[RS-DDH] brookite titanium dioxide, +5.4% [001]/[100] shear strain: calculated smallest valence-to-conduction band gap at the same k-point = 3.694 eV [experiment: unstrained TiO2 (brookite, Pbca): band gap = 3.0 eV]
[HSE06 hybrid DFT] Sr2CaMgCl8 (Cmmm), (100) biaxial strain, ε = +1%: calculated smallest valence-to-conduction band gap at the same k-point = 6.170 eV, E_strained − E_unstrained = 1.038 meV/atom, mean biaxial stress (tension positive) = 0.670 GPa
[HSE06 hybrid DFT] Mg2PbZn2Te5 (I-4m2): calculated smallest valence-to-conduction band gap at the same k-point = 2.173 eV
[HSE06 hybrid DFT] CaPbMo2O8 (I-4): calculated smallest valence-to-conduction band gap at the same k-point = 4.423 eV, reciprocal of the direction-averaged inverse hole effective mass = 1.839 m_0
[HSE06 hybrid DFT] NaMg3CdP3 (Pmm2): calculated smallest valence-to-conduction band gap at the same k-point = 1.778 eV, reciprocal of the direction-averaged inverse hole effective mass = 0.427 m_0
[HSE06 hybrid DFT] AgLaSe2 (R-3m): calculated smallest valence-to-conduction band gap at the same k-point = 2.892 eV
[r2SCAN-L] LaLuAl2O6 (P-3m1): calculated smallest valence-to-conduction band gap at the same k-point = 3.998 eV
[r2SCAN+D3(BJ)] C7H10N2O2 (P-1), pressurized to 6 GPa: calculated smallest valence-to-conduction band gap at the same k-point = 4.494 eV
[r2SCAN meta-GGA] Mg4WTe3O16 (C2), (001) biaxial strain, ε = -3%: calculated smallest valence-to-conduction band gap at the same k-point = 3.038 eV
[r2SCAN+rVV10] LuScTa2N4O2 (Fmm2): calculated smallest valence-to-conduction band gap at the same k-point = 1.637 eV
[GW (G₀W₀@r2SCAN)] C4H20B4Cl2N2O6 (P-1), uniaxial strain ∥ [010]: +2.4%, transverse dimensions constant: calculated smallest valence-to-conduction band gap at the same k-point = 7.279 eV
[rMGGAC] CuAlSiO4 (I-4): calculated smallest valence-to-conduction band gap at the same k-point = 1.406 eV